First-principles data

1. amorphous In-Ga-Zn-O (In:Ga:Zn = 3:2:1), O atom (bonded to 1 In and 2 Ga; 2.60 Å from the defect) at interstitial H (charge -1; as a hydroxyl; nearest metals Zn at 2.3 Å, In at 2.5 Å, Ga at 2.6 Å, In at 2.8 Å and In at 3.4 Å): HSE06 on r2SCAN geometries (remark: such values missed their lab check; a learned potential made the glass; it may ionize in a larger cell; metals trap two of the electrons, and in HSE06 such forms are almost never as stable as charge +1) nuclear quadrupole coupling constant C_Q of ¹⁷O 3.24 MHz
2. C–Sn pair (neutral atoms, isolated), pair energy minus the sum of the isolated-atom energies, lowest state found: scalar-relativistic LDA (remark: not checked against measurements) V(r = 0.45 Å) 857.1 eV, V(r = 0.5 Å) 638.5 eV, V(r = 0.6 Å) 357.8 eV, V(r = 0.7 Å) 206.1 eV, V(r = 0.8 Å) 123.0 eV, V(r = 0.9 Å) 75.36 eV
3. the reaction MoO2Br2(g) + 3 CH3CH2OH(g) → Mo(s) + 3 CH3CHO(g) + 2 HBr(g) + 2 H2O(g): ωB97M-V with measured sublimation enthalpies (remark: this method missed its lab check) reaction enthalpy ΔH at T = 298 K 1.13 eV
4. NH3 bound to hydroxylated α-Al2O3(0001), areal density of bridging OH 15.3/nm², associative (non-dissociative) adsorption at 0.73 nm⁻²: ωB97M-V//r2SCAN+rVV10 (remark: not checked against measurements) E_ad (negative values indicate attraction to the surface) -0.47 eV
5. surface reaction MoNBr3(ads) → MoBr3(ads) + N(ads) on the Mo/N termination of β-Mo2N(001): r2SCAN+rVV10//rev-vdW-DF2 (remark: the same calculation in rev-vdW-DF2 missed its lab check; the barrier may be far too high, as the path may not begin at the reactant's lowest pose; a reactant or product has no intact minimum) energy barrier for the surface reaction from the adsorbed initial state 1.51 eV
6. a free-standing (111) film of 2 cation layers cut from polar orthorhombic (Pca21) Hf0.5Zr0.5O2, polar axis c, Hf and Zr in alternate planes, in-plane lattice relaxed, with areas as cut, bare, faces named by its polarization as cut: r2SCAN+rVV10 (remark: not checked against measurements; the film left that phase as it relaxed, and what it became depends on the search) layer-resolved ECoN, cation layer 1 from the positive (P+) polar surface 6.7, layer-resolved ECoN, cation layer 2 from the positive (P+) polar surface 6.6
7. initially bare wurtzite ZnO(10-10) with 4.5 O/nm² each replaced by 2 F, 1.34 nm² surface cell: r2SCAN+rVV10 back-bond scission count per cell 0.0
8. diamond cubic Si (Fd-3m), B on Si's site next to interstitial O, in its lowest form at each charge: r²SCAN relaxation volume for q = -1, E_F at the VBM -6.2 Å³, relaxation volume of the defect with charge -1, electron chemical potential at the CBM -3.4 Å³, min. slope of formation energy vs. (001) biaxial tensile strain across orientational variants of the defect, q = -1, E_F = VBM 38 meV/%, max. slope of formation energy vs. (001) biaxial tensile strain across orientational variants of the defect, q = -1, E_F = VBM 52 meV/%, minimum ∂E_form/∂ε over orientations, uniaxial tension along [110] with lateral relaxation, charge state -1, Fermi level at E_v -36 meV/%, upper limit over orientations of the formation energy vs. tensile strain slope, uniaxial stress along [110], charge -1, Fermi energy at the valence band edge 79 meV/%
9. the reaction NH2NH* → NHNH* + H* on W(110): optB88-vdW//rev-vdW-DF2 (remark: not checked against measurements) reaction energy with each species adsorbed separately -0.77 eV
10. bond scission of adsorbed CFO that gives CF* and O* on cobalt (0001): RPBE//rev-vdW-DF2 (remark: not checked against measurements) reaction energy with each species adsorbed separately -0.32 eV
11. unsupported 5-cation-layer HfO2 (100) slab cleaved from the antipolar Pbca phase, Miller indices referred to a 10.0 × 5.2 × 5.0 Å cell, clean surface: r2SCAN+rVV10 (remark: not checked against measurements) specific surface energy (mean of both faces) 2.45 J m-2, relative energy ΔE referenced to monoclinic P21/c bulk 829.5 meV per cation, energy of the parent bulk crystal relative to the bulk monoclinic (P21/c) phase 24.0 meV per cation, unsigned vacuum potential jump ΔV_vac between opposite faces 0.23 eV
12. aqueous [ScF2(H2O)4]⁺, octahedral, singlet: B3LYP-D4/C-PCM with 12 explicit outer waters average scandium–fluorine bond length 1.968 Å, mean Sc–O(aqua) distance 2.177 Å, no. of H-bonds donated to outer H₂O 8, number of hydrogen bonds accepted from outer-sphere water molecules 4
13. low-density a-InGaZnO4 model with ρ = 5.53 g·cm⁻³, O atom (bonded to 2 In and 1 Zn; 3.43 Å from the defect) at an O vacancy holding one H (charge +1; as H on metal; the missing O was bonded to 3 In and 1 Ga; nearest metals Ga at 1.9 Å, In at 2.3 Å, In at 2.4 Å, In at 2.5 Å and In at 3.0 Å): r²SCAN (remark: such values missed their lab check; a learned potential made the glass) nuclear quadrupole coupling constant C_Q of ¹⁷O 4.45 MHz, EFG asymmetry parameter η 0.71
14. C1 Si1 (No. 186), polytype 4H, unconfined compression, loading axis [2-1-10]: RPBE (remark: past the first instability in r2SCAN) compressive true stress σ_true at 18% compressive strain 124.5 GPa, compressive true stress σ_true at 18.6% compressive strain 125.8 GPa, compressive true stress σ_true at 19% compressive strain 126.4 GPa, compressive true stress σ_true at 19.3% compressive strain 126.4 GPa, compressive true stress σ_true at 20% compressive strain 127.8 GPa, compressive true stress σ_true at 20.5% compressive strain 125.2 GPa
15. MgAl2O4 spinel (No. 227), Ge atom occupying a Mg lattice site (GeMg): HSE (remark: a further charge may be stable) highest stable charge state 2 e, lower limit of the stable charge states 0.00 e
16. amorphous In-Ga-Zn oxide (In:Ga:Zn = 1:1:2), In atom (neighbours O at 2.06, 2.09 and 2.09 Å; nearest metal Zn at 3.05 Å; 1.82 Å from the defect) with the most spin in its sphere at an O vacancy (charge +1; the missing O was bonded to 1 In, 1 Ga and 2 Zn; nearest metals In at 1.8 Å, Zn at 2.4 Å, Zn at 2.4 Å, Ga at 2.7 Å and Zn at 3.4 Å): LAK on r2SCAN geometries (remark: not checked against measurements; a learned potential made the glass; the isotropic part lacks core polarization; this form is never the stable one in HSE06) a_iso(¹¹⁵In) 4709 MHz, principal value of A(¹¹⁵In) with the smallest magnitude 4596 MHz, principal value of A(¹¹⁵In) with the second-largest magnitude 4598 MHz, ¹¹⁵In A-tensor principal value (largest by absolute value) 4934 MHz
17. Pt(111) with adsorbed Pt(CH2CHCH2): rev-vdW-DF2 net charge of the adsorbed species by Bader analysis 0.15 e, work function shift on adsorption at 1 adsorbate per 1.29 nm² -0.81 eV, highest-frequency harmonic mode of the adsorbate 3087 cm-1
18. an O vacancy with added F near the interface of Al2O3 on Si(001), 0.2 Å into the amorphous Al2O3 from interface 1, the upper (001) face of Si against Al2O3: HSE (remark: one site in one model) spin-only total magnetic moment of the supercell, charge state 0 1 μ_B, closest-neighbor bond length of the F atom, to Si, charge state 0 1.737 Å, IAO partial charge on F (charge state 0) -0.48 e, highest Hirshfeld atomic spin density, on Si, q = 0 0.47 μ_B
19. CH4 adsorbed on Si-terminated tetragonal WSi2(112): optB88-vdW//rev-vdW-DF2 (remark: the same calculation in rev-vdW-DF2 missed its lab check) adsorption energy, with more negative values meaning stronger binding -0.18 eV
20. gas-phase reaction TaF4(SH) → TaF4 + SH: PBE0-D3(BJ) Ta-S bond distance to the departing ligand in the reactant complex 2.363 Å, Σ(Wiberg-Mayer bond orders) to the leaving ligand 1.12, compliance-based force constant of the bond that breaks 239 N/m, sum of Bader atomic charges over the leaving ligand in the reactant -0.41 e, electronic bond dissociation energy without fragment relaxation 377 kJ mol⁻¹
21. aqueous half-reaction [Au(C2O4)(H2O)2]⁺ + 2 e⁻ ⇌ [Au(C2O4)(H2O)]⁻ + H2O, ligand, in any protonation state: oxalate: ωB97M-V/SMD//B3LYP-D4 with 12 explicit outer waters (remark: the method's mean absolute error on like measurements is 0.19 V) standard reduction potential vs. SHE 1.21 V
22. amorphous Si2N2O with 1.7 NH2, 3.4 OH and 3.4 NH per nm², etch step (*NH)2(*O)SiF + HF(g) → (*NH)2SiF2 + *OH (HF breaking the Si-O back bond), at the Si that starts bonded to F at 1.59, O at 1.64, N at 1.69 and N at 1.71 Å, whose 1.64 Å bond breaks, 1.18 nm² cell: r2SCAN+rVV10 (remark: one patch of a glass that a learned potential made; one site of one small amorphous model; the surface is metastable, as it has a lower form) highest occupied level of the slab relative to the vacuum level before reaction -5.53 eV, slab LUMO energy vs. vacuum before the reaction step -1.09 eV, change in surface-normal dipole per cell at the TS vs. the pre-reaction surface (outward positive) -0.21 e Å, Hirshfeld charge on the reacting O atom at the transition state -0.18 e
23. H-passivated Si0.5Ge0.5(100)-2×1 surface with one H atom per dimer atom, band of the bend of GeH bonded to two Ge and Si (2 modes per cell) at the reacting site after the step Si-H* + Hf(NMe2)4 → Si-Hf(NMe2)3* + HNMe2, cell area 1.2 nm²: r2SCAN+rVV10 (remark: one random arrangement of the alloy; the product may have lower forms) lowest harmonic normal-mode frequency within the band 569 cm-1, maximum harmonic wavenumber among the band's modes 601 cm-1
24. B-doped Σ13 (31-40)[0001] symmetric tilt grain boundary in hcp Ru, solute concentration at the boundary of 1 atom/0.83 nm²: r²SCAN (remark: only its sign was checked against measurements; the host has moments that may be an artifact) Rice-Wang ΔW_sep per solute, most favorable free-surface site on either side of the fracture (< 0 embrittling) 0.04 eV, W_sep(segregated) − W_sep(clean), solute at the lowest-energy site on either fracture surface 0.01 J m-2